First-principles data

| crystal | symmetry | method | remark | net moment [μB per atom] |
|---|---|---|---|---|
| CuMnCrO4 | P4122 | r2SCAN+U | - | 0.86 |
| K2Pb2Ti2O7 | P-3 | r2SCAN meta-GGA | - | 0.00 |
| RuC | F-43m | HSE06 hybrid DFT | - | 0.00 |
| La2Co6Al27 | R-3m | r2SCAN meta-GGA | - | 0.00 |
| Bi8In2RhIrTa4O28 | P1 | HSE06 hybrid DFT | - | 0.00 |
| TiVGaC | P63mc | r2SCAN meta-GGA | - | 0.00 |
| ordered HgTe0.5Se0.5 | R3m | r2SCAN+rVV10 | - | 0.00 |
| LuHfTaO6 | Pc | HSE06 hybrid DFT | - | 0.00 |
| Sc3HgC | Pm-3m | r2SCAN meta-GGA | - | 0.13 |
| Li4RhH4 | I4/m | DFT (PBEsol) | - | 0.00 |
| Cs3AsO3 | P213 | r2SCAN+rVV10 | - | 0.00 |
| NiTe3 | P-3m1 | r2SCAN+rVV10 | - | 0.00 |
| KMg2V4Si8O24 | C2/m | r2SCAN meta-GGA | - | 0.00 |
| Sr2Ni2GeP | Cmc21 | r2SCAN meta-GGA | the magnetic order is undecided | 0.00 |
| Y2Hf2Mo7O28 | C2/c | r2SCAN meta-GGA | - | 0.00 |
| ordered Ta4Se0.5S0.5 | P21/m | r2SCAN meta-GGA | - | 0.00 |
| CsYMgSe3 | Cmcm | r2SCAN+rVV10 | - | 0.00 |
| LiSr2TaO5 | Ima2 | BEEF-vdW | - | 0.00 |
| Mn11Pd21 | P4/mmm | r2SCAN meta-GGA | - | 0.66 |
| Zn5AlV5O17(CO4) | P1 | r2SCANh | - | 0.00 |
| Zn4BeS5 | I-4m2 | r2SCAN meta-GGA | - | 0.00 |
| SbSiAs4Te3 | P-3 | r2SCAN meta-GGA | - | 0.00 |
| Y2ThNi2 | Pnnm | r2SCAN meta-GGA | - | 0.16 |
| TiWFe2Os2Al2 | I-42d | r2SCAN meta-GGA | - | 0.00 |
| Ca3Bi2Al2O3 | R32 | r2SCAN meta-GGA | - | 0.00 |
| InSnI3 | R-3 | HSE06+D3 | - | 0.00 |
| Ba15GdMnSc15O40 | P1 | r2SCAN meta-GGA | the magnetic order is undecided | 0.03 |
| pyrochlore Nd2Ir2O7 | - | r2SCAN meta-GGA | 4f moments left out | 0.00 |
| Sc3SbS6 | P-3 | r2SCAN+rVV10 | - | 0.00 |
| Cu15Mg8GaSi8Se24S8 | P1 | r2SCANh | - | 0.00 |
| Li2Ni3O2F4 | C2/m | r2SCAN+U | - | 0.00 |
| ZnHfN2 | P3m1 | HSE06 hybrid DFT | - | 0.00 |